DFT-PBEsol predicts that CsMg4PAs2 (space group P4/mmm) (-2% biaxial strain in the (100) plane) has a volume of 24.8 Å³ per atom.
MS-PBEl predicts that ScPdAuSn (space group F-43m, cubic) has a volume of 18.4 Å³ per atom.
SevenNet-l3i5 (machine-learned potential) gives Ag4Pd2GaAl (space group P-6m2, hexagonal) a volume of 17.7 Å³ per atom.
r2SCAN+SOC predicts that SnSi4C (space group Imm2, orthorhombic) (at 8 GPa) has a volume of 17.2 Å³ per atom.
DFT-r2SCAN predicts that ordered Mg0.75Zn0.25O (space group C2/m, monoclinic) (at 3 GPa) has a volume of 9.2 Å³ per atom.
r2SCAN+D3(BJ) predicts that Li3RhO4 (space group Cmmm, orthorhombic) (-1% biaxial strain in the (010) plane) has a volume of 8.5 Å³ per atom.
DFT-r2SCAN gives LaFeC (space group P4/nmm, tetragonal) a volume of 17.2 Å³ per atom.
MACE-MPA-0 (machine-learned potential) gives SbInO3 (space group Pnma, orthorhombic) a volume of 14.0 Å³ per atom.
HSE06+D3(BJ) predicts that iodine bromide (space group P2_1/c, monoclinic) (at 4 GPa) has a volume of 29.6 Å³ per atom.
DFT (LDA) predicts that HfW (space group Fd-3m, cubic) has a volume of 17.3 Å³ per atom.
PET-OMat-S (machine-learned potential) gives MgPb2Ge2S5 (space group R3m, rhombohedral) a volume of 22.3 Å³ per atom.
HISS predicts that ordered Sn0.5Ge0.5Te2 (space group P-42c, tetragonal) (remark: doubtful: it relaxed to a cell whose proportions differ from the given one's by over 8%) has a volume of 36.8 Å³ per atom.
PBEsol+SOC gives AlBPSb (space group P3m1, trigonal) a volume of 19.3 Å³ per atom.
PET-OMat-S (machine-learned potential) gives Li2AlInSeS3 (space group P1) a volume of 22.5 Å³ per atom.
DFT-HSE06 predicts that Ti6Ga2O (space group Fm-3m) has a volume of 14.6 Å³ per atom.
r2SCAN+D4 predicts that In3Ga2P4Sb (space group R3m, rhombohedral) (+0.8% biaxial strain in the (0001) plane) has a volume of 25.2 Å³ per atom.